With ωB97X-D3(BJ), we obtain for gaseous RhH3 (name: rhodium trihydride) a zero-point energy of 0.570 eV.
With ωB97X-D3(BJ), we obtain for gaseous CF3OCF=CF2⁺ (doublet, cation of: perfluoro(methyl vinyl ether)) a zero-point energy of 1.083 eV.
Calculations on gaseous SnF4(AsH3) (name: (arsine)tetrafluorotin) with ωB97X-D3(BJ) yield a zero-point energy of 0.903 eV.
Calculations on gaseous BHBr⁺ (singlet, cation of: bromohydridoboron) with ωB97X-D3(BJ) yield a zero-point energy of 0.325 eV.
Calculations on gaseous GaMe2Cl⁺ (doublet, cation of: chlorodimethylgallium) with ωB97X-D3(BJ) yield a zero-point energy of 1.946 eV.
With ωB97X-D3(BJ), we obtain for gaseous SiF3(OSiMe3)⁻ (doublet, anion of: trifluoro(trimethylsiloxy)silane) (remark: the ion is at best metastable) a zero-point energy of 3.370 eV.
Calculations on gaseous B(NHMe)3 (name: tris(methylamino)borane) with ωB97X-D3(BJ) yield a zero-point energy of 4.619 eV.
Calculations on gaseous SnMe2(tBu) (name: (tert-butyl)dimethyltin) with ωB97X-D3(BJ) yield a zero-point energy of 5.255 eV.
With ωB97X-D3(BJ), we obtain for gaseous TeI (name: tellurium monoiodide) a zero-point energy of 0.015 eV and a harmonic wavenumber of 243 cm-1.
With ωB97X-D3(BJ), we obtain for gaseous Y(SiH3)3 (name: tris(silyl)yttrium) a zero-point energy of 1.889 eV.
With ωB97X-D3(BJ), we obtain for gaseous InF3(NCMe)⁺ (doublet, cation of: (acetonitrile)trifluoroindium) a zero-point energy of 1.421 eV.
With ωB97X-D3(BJ), we obtain for gaseous AlMeI⁻ (singlet, anion of: iodo(methyl)aluminium) a zero-point energy of 0.953 eV, a lowest harmonic wavenumber of 130 cm-1 and a highest harmonic wavenumber of 3081 cm-1.
With ωB97X-D3(BJ), we obtain for gaseous AuBr3⁻ (doublet, anion of: gold tribromide) a zero-point energy of 0.051 eV.
With ωB97X-D3(BJ), we obtain for gaseous AlCl(OH)2⁺ (doublet, cation of: chlorodihydroxoaluminium) a zero-point energy of 0.747 eV, a lowest harmonic wavenumber of 157 cm-1 and a highest harmonic wavenumber of 3989 cm-1.
Calculations on gaseous SiF2(OMe)⁻ (singlet, anion of: difluoro(methoxo)silicon) with ωB97X-D3(BJ) yield a zero-point energy of 1.272 eV, a lowest harmonic wavenumber of 60 cm-1 and a highest harmonic wavenumber of 3051 cm-1.
Calculations on gaseous Ir(CO)2⁺ (singlet, cation of: dicarbonyliridium) with ωB97X-D3(BJ) (remark: a ground state's spin is unsure; the ion may have a lower form) yield a zero-point energy of 0.470 eV, a lowest harmonic wavenumber of 115 cm-1 and a highest harmonic wavenumber of 2284 cm-1.